Simulation summary

Calculations on Pb5Bi3 in No. 65 (start: r²SCAN) with G₀W₀@r2SCAN yield a lifetime of electrons at 2 eV by G0W0 of 8.4 fs, an inelastic mean free path of electrons at 2 eV by G0W0 of 7.9 nm, a lifetime of holes at 2 eV by G0W0 of 10.5 fs, an inelastic mean free path of holes at 2 eV by G0W0 of 10.1 nm and an inelastic mean free path of electrons at 5 eV by G0W0 of 1.4 nm.